First-principles data

Within binary-encounter-Bethe (BEB) theory on G0W0 levels//ωB97X-D3(BJ), gaseous SiMe2(iBu) (name: isobutyldimethylsilicon) (remark: not checked against measurements) is found to have a total ionisation cross section σ_ion for 8 eV electrons of 0.115 Å², a total ionisation cross section σ_ion for 10 eV electrons of 0.493 Å², a total ionisation cross section σ_ion for 12 eV electrons of 1.17 Å², a total ionisation cross section σ_ion for 15 eV electrons of 3.46 Å², a total ionisation cross section σ_ion for 20 eV electrons of 8.77 Å² and a total ionisation cross section σ_ion for 30 eV electrons of 16.1 Å².

Within binary-encounter-Bethe (BEB) theory on G0W0 levels//ωB97X-D3(BJ), gaseous Bi(NH2)2 (name: diamidobismuth) (remark: not checked against measurements) is found to have a total ionisation cross section σ_ion for 8 eV electrons of 0.221 Å², a total ionisation cross section σ_ion for 10 eV electrons of 0.780 Å², a total ionisation cross section σ_ion for 12 eV electrons of 1.69 Å², a total ionisation cross section σ_ion for 15 eV electrons of 3.29 Å², a total ionisation cross section σ_ion for 20 eV electrons of 5.69 Å² and a total ionisation cross section σ_ion for 30 eV electrons of 8.78 Å².

gaseous MgCp2(OH2) (name: aquabis(cyclopentadienyl)magnesium) was studied in binary-encounter-Bethe (BEB) theory on Hartree-Fock orbitals with an ωB97M-V threshold (remark: not checked against measurements), where its total ionisation cross section σ_ion for 8 eV electrons equals 0.125 Å², its total ionisation cross section σ_ion for 10 eV electrons equals 1.76 Å², its total ionisation cross section σ_ion for 12 eV electrons equals 3.53 Å², its total ionisation cross section σ_ion for 15 eV electrons equals 6.15 Å², its total ionisation cross section σ_ion for 20 eV electrons equals 11.5 Å² and its total ionisation cross section σ_ion for 30 eV electrons equals 19.6 Å².

Within binary-encounter-Bethe (BEB) theory on G0W0 levels//ωB97X-D3(BJ), gaseous HfF2 (name: hafnium difluoride) (remark: not checked against measurements; the spin-orbit correction may lower a closed shell slightly too much) is found to have a total ionisation cross section σ_ion for 8 eV electrons of 0.0845 Å², a total ionisation cross section σ_ion for 10 eV electrons of 0.787 Å², a total ionisation cross section σ_ion for 12 eV electrons of 1.40 Å², a total ionisation cross section σ_ion for 15 eV electrons of 2.09 Å², a total ionisation cross section σ_ion for 20 eV electrons of 3.49 Å² and a total ionisation cross section σ_ion for 30 eV electrons of 5.30 Å².